silver hollandite (AgMn4O8), (100) surface, outermost layer half a layer of Ag, subsurface O
functional: r2SCAN meta-GGA
electron work function: 5.11 eV